[TASK on r²SCAN+rVV10 geometries] short-circuited Rh/PbZr0.5Ti0.5O3/Rh heterostructure (tetragonal P4mm film, all layers (001)-oriented), 17 cation layers thick, (Zr,Ti)O2-terminated, ordered alloy, fcc Rh electrodes strained to the film, abrupt single-domain model (remark: not checked against measurements; the electrode is strained by up to 6.0%): out-of-plane electric field Ez inside the film (negative if antiparallel to P) = -3.3 MV/cm
[harmonic transition-state theory on r²SCAN+rVV10//rev-vdW-DF2] elementary step Mo(NH)(PF3)* → MoN(PF3)* + H* on β-Mo2N(001) (Mo/N termination) (remark: the same calculation in rev-vdW-DF2 missed its lab check on barriers): log10(kf/s⁻¹) at 200 °C = -0.7, log10(kf/s⁻¹) at 300 °C = 1.7, log10(kf/s⁻¹) at 400 °C = 3.5
[r²SCAN+rVV10] SiH2Cl2 adsorbed on H-terminated diamond(111) (one H per surface C), coverage 1.14 × 10¹⁴ cm⁻², molecular state: slab deformation energy = 0.00 eV, adsorbate distortion energy = 0.00 eV, interaction energy of adsorbate and substrate frozen in their adsorbed geometries = -0.29 eV, Ec^nl contribution to E_ads = -0.23 eV, adsorption ΔZPE = 0.01 eV, highest adsorbate harmonic frequency = 2275 1/cm
[RPBE//rev-vdW-DF2] CH3OH* → CH2OH* + H* step on the (10-15) facet of Ru precovered with 0.6 p-cymene per nm², 1.69 nm² cell, cymene: p-cymene (remark: not checked against measurements; the search may have missed a lower arrangement of the layer): ΔEr (each adsorbed species calculated separately) = -0.30 eV
[rev-vdW-DF2] α-cristobalite SiO2(101) surface with 4.9 NH2/nm², band of the free N-H stretch of weakly hydrogen-bonded NH2 bonded to Hf and Si (one mode per cell) at the reacting site after the step N-H* + HfCl4 → N-HfCl3* + HCl, supercell cross-section 1.6 nm² (remark: such values missed their lab check in r2SCAN+rVV10; one of several forms of this termination; the product may have lower forms): wave number (harmonic) = 3410 1/cm
[r2SCAN meta-GGA] amorphous In-Zn oxide (In:Zn = 1:5), In atom (bonded to 4 O; to 5 O without the defect; 2.40 Å from the defect) at an O vacancy holding one H (charge +1; as H on metal; the missing O was bonded to 1 In and 3 Zn; nearest metals Zn at 2.1 Å, Zn at 2.2 Å, Zn at 2.4 Å, In at 2.4 Å and Zn at 3.1 Å) (remark: not checked against measurements; a learned potential made the glass; without the cell's charged background, about 0.2 eV higher per unit of positive charge; with the core hole its sign may differ): initial-state contribution to the In 1s binding energy shift from the average over In atoms in the defect-free film = 0.59 eV, initial-state contribution to the In 1s binding energy shift, referenced to the same atom with no defect present = 0.53 eV
[r2SCAN meta-GGA] defect complex V_O + 2 F near the heterointerface of an amorphous HfO2 film on amorphous SiO2, 2.7 Å from interface 1 on the amorphous HfO2 side (remark: one site in one model; includes a wider rearrangement of the stack; not checked against measurements): binding energy of 2 F relative to free atoms (positive = bound), in charge state 0 before and after = 12.72 eV, binding energy against dissociation into 2 free F atoms (positive = bound), at EF = EC of amorphous HfO2 = 12.72 eV
[r2SCAN meta-GGA] vanadium mononitride (VN) in Fm-3m, (110)[1-10] shear loading, all other σij = 0 (remark: in r2SCAN the structure is unstable, or nearly so, even before it's strained; run without spin, though a magnetic state lies lower at the highest stress): minimum V–N distance at maximum stress among atoms that are neighbors in the unstrained crystal = 1.93 Å, length of the longest original V–N bond at the stress maximum = 2.35 Å
[r²SCAN+rVV10] CuBr surface with (110) orientation, reaction Cu* + Br* + Hhfac(g) → Cu vacancy + Cu(hfac)(g) + HBr(g) at a top Cu atom (originally bonded to 3 Br), 1.78 nm^2 surface supercell (remark: this method missed its lab check on which materials etch; the whole slab distorted, so it may not be the real surface): overall ΔE per removed atom = 3.00 eV
[LAK with a full core hole on r²SCAN geometries] amorphous ternary oxide containing gallium and zinc in a mole ratio of 1 to 1, O atom (neighbours Ga at 1.92 Å (which has 4 O), Ga at 1.94 Å (4 O), Ga at 2.02 Å (4 O), Zn at 2.05 Å (4 O); 3.96 Å from the defect) at an O vacancy (charge +2; the missing O was bonded to 2 Ga and 1 Zn; nearest metals Ga at 2.0 Å, Ga at 2.1 Å, Zn at 2.5 Å, Ga at 3.3 Å and Ga at 3.4 Å), broadening = 1 eV, energy calibrated to expt. ZnO peak (remark: not checked against measurements; a learned potential made the glass): oxygen K-shell absorption cross-section σ at the spectrum's only peak = 1.41 Mb
[DD-r²SCAN] 4H-silicon carbide in P6_3mc, Si_{C}–V_{C} complex, kk configuration on C sites, total magnetic moment 1 μ_B for q = -1 and 0 μ_B for q = -2 (remark: the same atoms are lower as another defect; it has rearranged away from the named sites; one vibration describes it poorly; such values missed their lab check): dimensionless Huang–Rhys coupling constant S for the defect relaxing in charge state -1 from its charge -2 geometry = 12, effective phonon frequency ħΩ for charge state -1 in the -1/-2 configuration coordinate diagram = 39 meV, dimensionless Huang–Rhys coupling constant S for the defect relaxing in charge state -2 from its charge -1 geometry = 25, effective phonon frequency ħΩ for charge state -2 in the -1/-2 configuration coordinate diagram = 31 meV
[DD-PBE0 on r²SCAN geometries] added Ga atom in a-La2Si2O7, charge state q = 0, lowest-energy site per supercell, averaged over supercells (remark: not checked against measurements; a learned potential made the glass): solution energy relative to a free Ga atom = -0.55 eV